First-principles data

At the PBEsol level, HfV₂S₄ (Imma) shows a net magnetic moment of 0.0 μB/atom.
According to r²SCAN, Ti₂Ru (P4/mmm) has a volume of 15 Å³/atom.
According to HSE06, WS₃ (Imma) has a formation energy of -0.2 eV/atom.
At the rev-vdW-DF2 level, Pd₂Si₃ (P6₃/mmc) shows a density of states within about 0.2 eV of the Fermi level of 0.295 states/eV per atom.
According to LDA, Hg₂SbI₂ (P-1) has a hole mass (harmonic mean over directions) of 0.435 m_e.
At the HSE06 level, CaAgRhH6 (F-43m) (-0.75% uniaxial strain along [001]) shows a calculated band gap of 3.3 eV.
At the r²SCAN level, SrTeF₆ (C2/m) (remark: without LO-TO splitting) shows a highest zone-center phonon frequency of 562 cm-1.
According to PBEsol, BaPbCdO₂Br₂ (Cm) has a bulk modulus of 35 GPa.
At the rVV10 level, ordered HgS₀.₆Te₀.₄ (I-4m2) shows a calculated band gap of 0.0 eV.
According to TASK, NaAsSe₂ (R3m) has a hole mass (harmonic mean over directions) of 0.702 m_e.
According to BEEF-vdW, NiIr₇ (Fm-3m) has an elastic constant C44 of 226.5 GPa, a largest spin moment on one atom of 0.957 μB, a Poisson's ratio (Hill average) of 0.245, a longitudinal speed of sound in a polycrystal of 5.229 km/s, a transverse speed of sound in a polycrystal of 3.040 km/s and an elastic Debye temperature of 413.4 K.
At the PBEsol level, Sr₂Ag (Pnnm) shows a bulk modulus of 19 GPa.